| Compound | Symmetry | System | Functional | Strain normal to the (0001) plane [%] |
|---|---|---|---|---|
| LiBiPb2O6 | R3 | -1.5% biaxial strain in the (0001) plane | PBEsol | 1.376 |
| SnSi4C5 | P3m1 | +1.5% (0001) biaxial strain | PBEsol | -0.383 |
| WC-type molybdenum phosphide | - | -1.5% (0001) biaxial strain | PBE | 0.937 |
| WMo3S7Te | P3m1 | -2% (0001) biaxial strain | PBE+D3(BJ) | 0.720 |
| neodymium oxide | P-3m1 | +1% (0001) biaxial strain | PBEsol | -1.176 |
| BiCu3S3 | R-3 | -1.6% biaxial strain in the (0001) plane | PBEsol | 1.420 |
| IGZO | R3m | -0.8% (0001) biaxial strain | PBE | 0.748 |
| Bi2MnFeO6 | R3 | -3% biaxial strain in the (0001) plane | PBEsol | 3.836 |
| ilmenite-type manganese metastannate | - | +1.5% (0001) biaxial strain | PBE | -1.494 |
| Mg2Cd2Zn3O7 | R3m | -2.4% biaxial strain in the (0001) plane | PBE | 1.743 |
| InSbSeTe2 | R3m | -4.5% (0001) biaxial strain | PBE+D3(BJ) | 4.719 |
| WMo3SeTe7 | P3m1 | +0.75% (0001) biaxial strain | r2SCAN+rVV10 | -0.376 |